Simulation summary

Crystal & Symmetry & System & Theory & Remark & Result \\
\hline
Nb$_5$Cr$_4$Fe(101) & P4/mmm, tetragonal & 6.0 Å thick film & PBEsol & - & density of states within about 0.2 eV of the Fermi level 1.050 states/eV per atom; spin polarisation near the Fermi level 2.08 %; largest spin moment on one atom 3.009 μB \\
Fe2NiAs & I-4 & (100) surface, 9.1 Å film & optB88-vdW & - & density of states within about 0.2 eV of the Fermi level 0.901 states/eV per atom; spin polarisation near the Fermi level -44.40 %; largest spin moment on one atom 2.776 μB \\
Ta$_3$W & R$\bar{3}$m, rhombohedral & - & HSE06 & - & density of states within about 0.2 eV of the Fermi level 0.829 states/eV per atom; mean Fermi velocity 6.845 10⁵ m/s \\
Y2Zn6Ge3 & P-62m & (10-10) surface, 6.5 Å film & vdW-DF-cx & - & density of states within about 0.2 eV of the Fermi level 0.426 states/eV per atom \\
2H-gold(11$\bar{2}$0) & - & 5.7 Å thick film & LDA & doubtful & density of states within about 0.2 eV of the Fermi level 0.480 states/eV per atom \\
ScIBr & P2$_1$/m, monoclinic & 2D slab, 1 layer thick & r2SCAN & doubtful: the cells may differ in a second way, such as a distortion that only some of them made, so their differences needn't come from the stated change & density of states within about 0.2 eV of the Fermi level 0.751 states/eV per atom \\
BaPd$_2$Sb$_2$ & - & (100)-oriented film, around 7 angstroms thick, outermost palladium swapped out for copper & PBEsol & doubtful & density of states within about 0.2 eV of the Fermi level 0.499 states/eV per atom \\
RuCoGaGe(110) & F$\bar{4}$3m, cubic & 6.2 Å thick film & HSEsol & - & density of states within about 0.2 eV of the Fermi level 0.431 states/eV per atom \\
HfCo2Ga5 & I4/mmm & (100) surface, 5.9 Å film & r2SCAN & - & density of states within about 0.2 eV of the Fermi level 0.450 states/eV per atom; largest spin moment on one atom 1.371 μB \\
RuNiSi(001) & Pnma, orthorhombic & 10.4 Å thick film & v2-sregTM & - & density of states within about 0.2 eV of the Fermi level 0.935 states/eV per atom \\
CoPt$_2$Ni$_4$ & - & (100)-oriented film, slab thickness of about 8 Å, indexed in the ordered cell, Pt atoms nearest the surface replaced with Fe & PBEsol & - & density of states within about 0.2 eV of the Fermi level 1.331 states/eV per atom; spin polarisation near the Fermi level -68.28 %; largest spin moment on one atom 2.942 μB \\
Hf2Zr2C3 & P-1 & (001) surface, 16.8 Å film & r2SCAN & - & density of states within about 0.2 eV of the Fermi level 0.503 states/eV per atom \\
EuAl$_2$Ge$_2$(11$\bar{2}$0) & P$\bar{3}$m1, trigonal & 8.4 Å thick film & PBEsol & - & density of states within about 0.2 eV of the Fermi level 0.498 states/eV per atom; spin polarisation near the Fermi level 83.35 %; largest spin moment on one atom 6.841 μB \\
Sc$_3$C(11$\bar{2}$0) & R$\bar{3}$m, rhombohedral & 9.8 Å thick film & HSE06 & - & density of states within about 0.2 eV of the Fermi level 0.620 states/eV per atom \\
Ca$_3$NiIn$_3$Ge$_2$(10$\bar{1}$0) & P$\bar{6}$2m, hexagonal & 6.3 Å thick film & PBEsol & - & density of states within about 0.2 eV of the Fermi level 0.911 states/eV per atom \\
Co$_4$Ni$_5$(001) & I4/mmm, tetragonal & 3.5 Å thick film & r²SCAN+rVV10 & - & density of states within about 0.2 eV of the Fermi level 0.961 states/eV per atom; spin polarisation near the Fermi level -74.28 %; largest spin moment on one atom 2.108 μB \\